{"formula": "Suzuki-type Li₆MgBr₈", "sg": "Fm3̄m, #225", "xc": "r2SCAN meta-GGA", "rms vibrational amplitude of lithium along a single axis at T = 0 K [Å]": 0.113, "rms vibrational amplitude of magnesium along a single axis at T = 0 K [Å]": 0.063, "rms vibrational amplitude of bromine along a single axis at T = 0 K [Å]": 0.051}
{"formula": "Bi1 Ga1 Pt2 Zr2", "sg": "I4̄2d, #122", "xc": "r2SCAN meta-GGA", "averaged LO-phonon energy ELO [meV]": 23}
{"formula": "breyite (CaSiO3)", "sg": "P-1", "case": "at 300 K", "xc": "r2SCAN meta-GGA", "50% thermal conductivity accumulation frequency [cm⁻¹]": 69, "90% thermal conductivity accumulation frequency [cm⁻¹]": 200}
{"formula": "Ge2 Mn1 Se4", "sg": "R3̄m, #166", "case": "at 300 K", "xc": "r2SCAN+rVV10", "median group velocity of heat-carrying phonons along the direction of lowest thermal conductivity [km s⁻¹]": 1.3, "median τ of heat-carrying phonons along the direction of lowest κ [ps]": 30}
{"formula": "Rb2KHoF6", "sg": "P21/c", "xc": "r2SCAN meta-GGA", "phonon cutoff frequency [cm⁻¹]": 480, "DOS-weighted average phonon frequency ωav [cm⁻¹]": 179, "Debye temperature from the first moment of the phonon density of states [K]": 343, "largest frequency gap in the phonon band structure [cm⁻¹]": 128, "zero-point energy (ZPE) [meV per atom]": 33.3, "specific heat at constant volume at 298 K [J/(g K)]": 0.469}
{"formula": "Cu2 S3 Si1", "sg": "Cmc2₁, #36", "xc": "r2SCAN meta-GGA", "wavenumber ν̃ of the most intense IR line [cm⁻¹]": 552, "integrated intensity of the strongest infrared absorption band [km/mol]": 561, "total IR intensity [km/mol]": 1813, "maximum polar-mode LO frequency ωLO [cm⁻¹]": 583}
{"formula": "Cl8 Sc5", "sg": "C2/m, #12", "xc": "r2SCAN+rVV10", "cell volume per atom [Å^3/atom]": 23.4}
{"formula": "As1 Ba2 Mg1 P1", "sg": "Cmc2₁, #36", "xc": "HSE06 with spin–orbit coupling", "intrinsic a-axis conductivity normalised by the relaxation time τ at 900 K [×10¹⁸ per Ω m s]": 0.00058, "intrinsic b-axis conductivity per unit relaxation time (σb/τ) at T = 900 K [×10¹⁸ per Ω m s]": 0.00017, "undoped electrical conductivity over relaxation time along the c axis at 900 K [×10¹⁸ per Ω m s]": 0.00023}
{"formula": "As3 Bi1 Ga4", "sg": "Amm2, #38", "case": "at 600 K", "xc": "r2SCAN+rVV10", "median mean free path of heat carriers [nm]": 29, "median group velocity of heat-carrying phonons [km s⁻¹]": 2.0, "median relaxation time τ of the heat carriers [ps]": 17}
{"formula": "Al1 Cl3", "sg": "C2/m, #12", "case": "at 600 K", "xc": "r2SCAN+rVV10", "κL along a in a single 100 nm grain [W m-1 K-1]": 3.9, "single-grain lattice thermal conductivity κl (b axis, 100 nm grain) [W m-1 K-1]": 3.9, "lattice thermal conductivity κL of an individual 100 nm crystallite along the c axis [W m-1 K-1]": 0.89}
{"formula": "Cu1 F1 Se1 Sn1", "sg": "P4/nmm, #129", "case": "electrons as charge carriers", "xc": "HSE06 with spin–orbit coupling", "highest power factor normalised by the relaxation time at 300 K [×10¹⁰ W/(m K² s)]": 13, "highest power factor normalised by the relaxation time at 600 K [×10¹⁰ W/(m K² s)]": 45, "highest power factor normalised by the relaxation time at 900 K [×10¹⁰ W/(m K² s)]": 84}
{"formula": "Al1 O4 Rb1 Si1", "sg": "Pna2₁, #33", "case": "hole carriers", "xc": "r2SCAN with spin–orbit coupling", "highest power factor normalised by the relaxation time at 300 K [×10¹⁰ W/(m K² s)]": 10, "highest power factor normalised by the relaxation time at 600 K [×10¹⁰ W/(m K² s)]": 16, "highest power factor normalised by the relaxation time at 900 K [×10¹⁰ W/(m K² s)]": 18}
{"formula": "B1 N1", "sg": "Fmm2, #42", "xc": "r2SCAN meta-GGA", "refractive index for polarisation parallel to the a-axis": 2.110, "refractive index for polarisation parallel to the b-axis": 1.617, "index of refraction for c-polarized light": 2.117, "experiment": "B1 N1 (hexagonal (h-B1 N1), P63/mmc): refractive index = 2.1 (in the basal plane); B1 N1 (phase not stated): refractive index = 2.05 (along c, at 540-3540 GHz)"}
{"formula": "mullite-type YMn₂O₅", "xc": "r2SCAN+U", "average linear thermal expansivity at T = 300 K [10⁻⁶/K]": 7.0, "mean coefficient of linear thermal expansion from 300 to 1000 K [10⁻⁶/K]": 8.5, "mean linear CTE at 300 K (full QHA) [10⁻⁶/K]": 7.2, "mean Gruneisen coefficient γ(300 K)": 1.25, "thermal pressure coefficient at 300 K [MPa/K]": 3.5, "volumetric expansion from zero-point vibrations relative to the static lattice [% of volume]": 0.75}
{"formula": "Sr3CuFe2O8", "sg": "Pmm2", "xc": "r2SCAN+U", "remark": "may be too low, without LO-TO splitting", "phonon cutoff frequency [cm⁻¹]": 611}
{"formula": "layered LiRhO₂", "sg": "R3̄m, #166", "xc": "r2SCAN meta-GGA", "nearest-neighbour Rh–O distance [Å]": 2.06, "nearest-neighbour Li–O distance [Å]": 2.16}